DFT results

1. TlPaTiO5 (space group C2/c): r2SCAN shifted to the HSE06 gap refractive index at long wavelengths 2.04, electronic permittivity 4.16, refractive index at 589 nm 2.09, birefringence at long wavelengths 0.060, birefringence at 589 nm 0.065, Abbe number 28
2. Mg2Ti7O15 (space group P21/m): HSE sizes of the largest moments within atomic spheres (Ti) 0.65 μB
3. Ti3Se3S (space group P63/m): r²SCAN mean Bader charge (Ti) 1.53 e, mean Bader charge (Se) -1.06 e, mean Bader charge (S) -1.41 e
4. PtAsBr (space group P42/mmc): r2SCAN+rVV10 field gradient Vzz (As) 2.36 ×10²¹ V/m², field gradient's asymmetry (As) 0.05, quadrupole coupling size (As) 17.8 MHz, highest NQR line (As) 8.89 MHz, field gradient Vzz (Br) -30.5 ×10²¹ V/m², field gradient's asymmetry (Br) 0.51
5. La8PdCu2 (space group C2/m): r²SCAN interband ε2 (3 eV) 9.0, interband ε2 (5 eV) 5.1
6. LaPdAgZn (space group R3m): r²SCAN volume 21.6 Å³ per atom
7. ThSi (space group Pnma): r²SCAN plasma frequency 2.80 eV, rms Fermi velocity 3.69 ×10⁵ m/s, resistivity times mean free path 24.5 ×10⁻¹⁶ Ω m², lowest plasma frequency 2.48 eV, highest plasma frequency 3.12 eV, resistivity times mean free path along best axis 19.5 ×10⁻¹⁶ Ω m²
8. WGaAl4 (space group P6322): r²SCAN absorption of a small sphere in water (400 to 700 nm) 6.7 μm²/μm³, absorption of a small sphere in water (700 to 1350 nm) 3.2 μm²/μm³